GaNiO3 (#148) was studied in PW91 (remark: not the ground state; doubtful: the run may have ended in a false, metastable or unconverged electronic or spin state), where its net magnetic moment μ equals 0.00 μB/atom.

Within DFT (LDA), Cu2MnGaSe4 (#82) (uniaxial strain ∥ [001]: +1%) is found to have a net magnetic moment μ of 0.50 μB/atom.

Within DFT-PBEsol, La2TiFeO6 (#123) is found to have a net magnetic moment μ of 0.16 μB/atom.

Within DFT-PBE, Ru2PtNi9 (#123) is found to have a net magnetic moment μ of 0.64 μB/atom.

Within PW91, fcc Ni is found to have a net magnetic moment μ of 0.63 μB/atom. When it is measured, the saturation moment per atom is 0.606 μB (at absolute zero).

Within DFT-r2SCAN, Cr7SbO12 (#8) is found to have a net magnetic moment μ of 1.05 μB/atom.

Within PBE+U, CdMnSeTe (#160) (uniaxial strain ∥ [0001]: +2%) (remark: not the ground state) is found to have a net magnetic moment μ of 1.25 μB/atom.

Within DFT-PBEsol, MnCoNiSi (F-43m) is found to have a net magnetic moment μ of 1.15 μB/atom.

westerveldite (FeAs) (pressure: 5 GPa) was studied in DFT-r2SCAN, where its net magnetic moment μ equals 0.00 μB/atom.

Within LAK, ordered MnSe0.5Te0.5 (#115) (constrained to the Zn2SeTe lattice) is found to have a net magnetic moment μ of 2.50 μB/atom.

Within HSEsol, a two-dimensional (2D) nanosheet of NiSnO2Cl2 is found to have a net magnetic moment μ of 0.33 μB/atom.

Within DFT-PBEsol, ordered Ba0.5Sr0.5CrO3 (#225) (constrained to the BaSrMo2O6 lattice) is found to have a net magnetic moment μ of 0.40 μB/atom.

Within WC, FeCo (#221) (constrained to the FePd lattice) is found to have a net magnetic moment μ of 2.39 μB/atom. In the lab, unstrained FeCo (phase not stated) shows a saturation moment per atom of 2.4 μB (293 K).

Within DFT (LDA), Ni4SiPd3 (#6) (ferromagnetic) is found to have a net magnetic moment μ of 0.01 μB/atom.

Within DFT-PBEsol, Zr2Ti2CrN5 (#71) (uniaxial strain ∥ [100]: +4.5%) is found to have a net magnetic moment μ of 0.27 μB/atom.

FeCu3 (#123) (biaxially strained by +2.4% in the (001) plane) was studied in DFT-PBE, where its net magnetic moment μ equals 0.00 μB/atom.

MoReTe4 (#187) was studied in DFT-r2SCAN, where its net magnetic moment μ equals 0.17 μB/atom.

MoTe2 (Pa-3) was studied in WC, where its net magnetic moment μ equals 0.67 μB/atom.

NiVSbO6 (#9) was studied in DFT-PBE (remark: not the ground state), where its net magnetic moment μ equals 0.22 μB/atom.

Within DFT-PBE, Co2PtNi5 (#65) is found to have a net magnetic moment μ of 0.89 μB/atom.

Within DFT-r2SCAN, Nb3MoO8 (Cmmm) (-2% biaxial strain in the (100) plane) is found to have a net magnetic moment μ of 0.22 μB/atom.

MnHg2Sn2 (#69) was studied in WC, where its net magnetic moment μ equals 0.18 μB/atom.

TiCrN2 (#74) was studied in DFT-PBEsol, where its net magnetic moment μ equals 0.54 μB/atom.

Within DFT (LDA), LaNdH6 (R-3m) is found to have a net magnetic moment μ of 0.39 μB/atom.

Within DFT-PBEsol, NiMn (#123) is found to have a net magnetic moment μ of 0.00 μB/atom.

Within DFT (LDA), Mn2Ni (#139) (remark: not the ground state) is found to have a net magnetic moment μ of 0.03 μB/atom.

Within DFT (LDA), ThFe2H2 (#191) is found to have a net magnetic moment μ of 0.46 μB/atom.

RbMnNiF6 (#74) was studied in PBE+U, where its net magnetic moment μ equals 0.22 μB/atom.

Within DFT-PBEsol, Sr2RuGeO6 (I4/m) (on the lattice of Sr2RuSnO6) is found to have a net magnetic moment μ of 0.20 μB/atom.

RuPd2Co3Si3 (#38) (under +1.5% shear between [001] and [100]) was studied in DFT-PBEsol, where its net magnetic moment μ equals 0.23 μB/atom.

GdScO3 (#62) (biaxially strained by +3% in the (001) plane) was studied in LAK, where its net magnetic moment μ equals 1.40 μB/atom.

Within revPBE, CaCo2P2 (I4/mmm) is found to have a net magnetic moment μ of 0.22 μB/atom.